Simulation summary

We ran optB86b-vdW on 3L-WSe2 with AbA/CaC/AbA stacking order (stacking order: bottom → top, anions: uppercase) (remark: not checked against measurements; sensitive to the choice of valence shells) and found that its interlayer binding energy (per interface) is 24.73 meV/Å².
When AbA/CaC/AcA/CaC-stacked 4-layer MoS2 (stacking order: bottom → top, anions: uppercase) is calculated with optB86b-vdW (remark: not checked against measurements; this method probably binds layers somewhat too strongly), the interlayer binding energy (per interface) is 25.29 meV/Å².
We ran optB86b-vdW on a 5-layer stack of BN in Ab Bc Ab Ba Ac stacking (stacking order: bottom → top, anions: uppercase) (remark: not checked against measurements; this method probably binds layers somewhat too strongly) and found that its interlayer binding energy (per interface) is 25.51 meV/Å².